Computed values

Within HSE06, monoclinic bismuth iron gallium oxide (Bi2FeGaO6) (P21/c) is found to have a calculated E_gap of 2.93 eV.
Within r2SCAN, monoclinic gadolinium neptunium oxide (GdNpO5) (C2/c) is found to have a ⟨μ_spin(Gd)⟩ including induced moments of 7 μ_B.
Y3BiS6 (R-3) was studied in HSE06, where its calculated minimum direct energy gap equals 3.04 eV, its calculated SOC-corrected band gap equals 2.14 eV and its calculated SOC-corrected minimum direct gap equals 2.36 eV.
rhombohedral BS (R3m) was studied in r2SCAN+rVV10, where its formation enthalpy equals -0.48 eV atom⁻¹.
Within r2SCAN, alpha-Mg4B2S6O25 is found to have a second-order elastic constant C15 of 0.1 GPa.
Within r2SCAN, monoclinic NiSc2GeSi (C2/m) is found to have a magnitude of CQ(Ge) of 47.2 MHz, a highest-frequency Ge NQR line of 7.74 MHz, a zz component of the Si electric-field-gradient tensor in its principal axis system of 2.52 ×10²¹ V/m² and a ηQ(Si) of 0.96.
CsRbPo5 (Cm) was studied in r2SCAN+rVV10, where its magnitude of CQ(Rb) equals 4.92 MHz and its highest-frequency Rb NQR line equals 2.49 MHz.
trigonal thallium calcium copper fluoride (Tl3CaCu2F9) (P-3m1) was studied in r2SCAN, where its calculated SOC-corrected band gap equals 0.00 eV.
Within r2SCAN, orthorhombic intermetallic VRu6Ga5 (Immm) is found to have a wavelength of the reflectance dip of 720 nm and a reflectance at the dip minimum of 50 %.
hexagonal intermetallic Sc3Co2NiSn3 (P-62m) was studied in r2SCAN, where its average Sc Bader charge equals 1.49 e, its average Co Bader charge equals -1.09 e, its average Ni Bader charge equals -0.81 e and its average Sn Bader charge equals -0.50 e.
Within r2SCAN, tetragonal lanthanum manganese zinc nitride (La2MnZnN) (P4/mmm) is found to have a nearest-neighbour Mn–N distance of 1.91 Å, a nearest-neighbour La–N distance of 2.64 Å and a nearest-neighbour La–Zn distance of 3.26 Å.
CuReF6 (P-1) was studied in r2SCAN, where its atomic volume equals 12.7 Å3/atom.
Within r2SCAN, tetragonal plutonium nickel silicide (PuNi2Si2) (I4/mmm) is found to have a magnetic moment of 0.00 μB/atom.
Within r2SCAN+rVV10, C11H12O3 (P21) is found to have an electron effective mass me* at 3° from a of 17 mₑ and an effective electron mass in the b direction of 35 mₑ.
Within r2SCAN, La5Pd5Au2 (C2/m) is found to have a ħω_p (intraband, unscreened) of 2.79 eV, a minimum unscreened ħω_p over polarizations of 2.34 eV, a lowest plasmon energy ħω_pl of 10.73 eV, a Q_LSP (−ε′/ε″) at 633 nm of 0.04, a solar-weighted absorptance of an optically thick sample of 46 % and a VLT (10 nm film) of 35 %.
Within r2SCAN, Hf2NiAg3 (P4mm) is found to have a plasma frequency of 3.05 eV, a Fermi velocity vF (rms) of 5.18 ×10⁵ m/s, a ρ·λ of 28.8 ×10⁻¹⁶ Ω m², a min. plasma freq. of 1.27 eV, a highest plasma frequency ωp in any direction of 3.63 eV and a resistivity–mean free path product along the best axis of 20.6 ×10⁻¹⁶ Ω m².